DFT results

MgCdSeTe (Cc) was studied in DFT (PBEsol), where its atomic volume equals 30.2 Å³ per atom.
MgMn2SnO6 (R3) was studied in hybrid DFT (HSE06) (remark: doubtful), where its computed largest energy gap near the Fermi level equals 1.286 eV.
A Sn atom occupying a Si lattice site (Sn(Si)) in pyrite-type SiN2 (substitution level 1/16) was studied in DFT (r2SCAN), where its substitution energy equals 4.84 eV.
a NbAuAl(11-20) slab (P63/mmc) (film 6.6 angstroms in thickness) was studied in DFT (r2SCAN), where its surface energy γ equals 1.71 J/m2.
a GeC(11-20) slab (P-6m2) (film 4.8 angstroms in thickness) was studied in PET-MAD-S 1.6 (machine-learned potential), where its surface energy γ equals 1.96 J/m2.
a Ga2STe2(100) slab (Imm2) (film 10.3 angstroms in thickness) was studied in DFT (r2SCAN), where its conduction band minimum below the vacuum level equals 3.84 eV.
Within r2SCAN+SOC, an IrRhAl4(010) slab (C2/m) (film 7.1 angstroms in thickness) is found to have an electronic density of states near the Fermi level (within about 0.2 eV) of 0.373 states/eV per atom.
A neutral Cs vacancy (V(Cs)) in CsSnF3 (Pnma) (vs. pure elements, 40 atoms/cell) was studied in DFT (r2SCAN), where its defect formation energy equals 4.89 eV.
WFe5Al4 (P4/mmm) was studied in hybrid DFT (HSE06) (remark: doubtful: it includes the strain energy of another functional's geometry), where its enthalpy of formation equals -0.03 eV/atom.
ScMn2Al5 (I4/mmm) was studied in hybrid DFT (HSE06), where its electronic density of states near the Fermi level (within about 0.2 eV) equals 0.303 states/eV per atom, its spin polarisation near the Fermi level equals -28.01 % and its highest spin magnetic moment among all atomic sites equals 3.674 Bohr magnetons.
Within optB88-vdW, a freestanding sheet of PtSSe (R-3m) (2 monolayers) is found to have a conduction band minimum below the vacuum level of 5.00 eV.
Within mBEEF, a freestanding sheet of ZrSeTe (P63mc) (5 monolayers) is found to have a conduction band minimum below the vacuum level of 5.11 eV.
NiC2N2Se2 (C2/m) was studied in HSEsol, where its highest spin magnetic moment among all atomic sites equals 1.508 Bohr magnetons.
Sn substituting for Nb in GdNbO4 (C2/c) (1 in 4) was studied in DFT (PBEsol), where its total spin moment ms of the cell equals 27 Bohr magnetons and its highest spin magnetic moment among all atomic sites equals 6.852 Bohr magnetons.
When CeSb (Fm-3m) is measured, a = 6.42 Å (NaCl structure, X-ray powder diffraction). rock salt CeSb was studied in DFT (PBEsol), where its lattice constant a equals 6.264 Å.
A neutral Rh vacancy (V(Rh)) (11-fold site) in TaRh2 (P63/mmc) (36-atom supercell) was studied in DFT (r2SCAN), where its average outward displacement of the defect's nearest neighbors equals -0.113 Å and its greatest distance moved by any host atom equals 0.291 Å.